TiCoNi$_2$Al$_4$ (P4/mmm, no. 123) was studied in PET-OMat-S (machine-learned potential), where its G$_{VRH}$ equals 72.13 GPa, its VRH Young's modulus equals 185.0 GPa, its second-order elastic constant C$_{11}$ equals 245.6 GPa, its second-order elastic constant C$_{12}$ equals 75.70 GPa, its second-order elastic constant C$_{13}$ equals 112.4 GPa and its second-order elastic constant C$_{33}$ equals 184.4 GPa.
BaPbF6 (R-3) was studied in DFT (r2SCAN), where its a-axis length equals 7.427 angstrom, its lattice constant c equals 7.515 angstrom, its crystallographic density D$_x$ equals 6.364 g/cm³ and its average nearest-neighbor distance equals 2.174 angstrom.